Simulation summary

Formula, Symmetry, System, Method, Remark, Energy of formation [eV/atom]
ZrHfCu, P4/nmm, -, PET-OMat-S (machine-learned potential), -, -0.15
In₃Al₅PAs₇, "R3m, no. 160", -, DFT-r2SCAN, -, -0.52
InAlZnO4, R3m, -, DFT-PBEsol, -, -2.13
Cr₂ZrS₄, "C2/m, no. 12", ferromagnetic, DFT (LDA), doubtful: it includes the strain energy of another functional's geometry, -1.08